Simulation summary

## S diffusion along the Σ27 (115)[1-10] symmetric tilt grain boundary in fcc Cu
DFT-r2SCAN results
remark: this method missed its lab check
energy of the substitutional S above the most stable state of S there: 0.00 eV
energy of the pair of substitutional S and a vacancy on Cu sites above the most stable state of S there: 0.43 eV
energy of the S interstitial or interstitialcy above the most stable state of S there: 0.39 eV

## S grain-boundary diffusion in the (10-13)[1-210] symmetric tilt GB of HCP Ru
RPBE results
remark: the same calculation in r2SCAN missed its lab check
energy of the substitutional S above the most stable state of S there: 0.00 eV
energy of the pair of substitutional S and a vacancy on Ru sites above the most stable state of S there: 0.83 eV
energy of the S interstitial or interstitialcy above the most stable state of S there: 0.05 eV